| Compound | Symmetry | System | Method | Remark | Result |
|---|---|---|---|---|---|
| AlB3N4 | Pm | -0.5% uniaxial strain along [001] | r2SCAN+rVV10 | - | computed Eg^dir 4.191 eV |
| K3RbBeAs2 | R3m, no. 160 | using the K3RbBeP2 cell parameters | PBEsol | - | computed Eg^dir 1.167 eV |
| YAgSe2 | P3m1, no. 156 | using the YAgS2 cell parameters | HSE06 | - | computed Eg^dir 2.919 eV |
| rhombohedral CsGeBr3 | R3m | on the lattice of CsGeCl3 | HSE06 | doubtful: the cell's symmetry or starting geometry may have kept it from a lower structure | computed Eg^dir 0.992 eV |
| delafossite CuAlO2 | R-3m, no. 166 | -1% uniaxial strain parallel to [0001] | r2SCAN | - | computed Eg^dir 2.901 eV |
| Cs4TlI4Cl | I4, no. 79 | - | HSE06 | - | computed Eg^dir 4.682 eV |
| Ti2PtS3Se3 | P3m1, no. 156 | using the Sn2PtS3Se3 cell parameters | HISS | - | computed Eg^dir 1.109 eV |
| TlCl2Br | Cm, no. 8 | - | B1WC | - | computed Eg^dir 3.020 eV |
| InGa7P8 | R3m | - | LDA | - | computed Eg^dir 1.097 eV |
| Hg4S3Se | Pmm2, no. 25 | - | HSE06 | - | computed Eg^dir 0.192 eV |
| PdTeO4 | C2/c | - | DD-RSH-CAM | - | computed Eg^dir 2.771 eV |
| LiNbOsGe | F-43m, no. 216 | - | HSE06 | - | computed Eg^dir 2.092 eV; hole effective mass mh* harmonically averaged over directions 0.427 m₀ |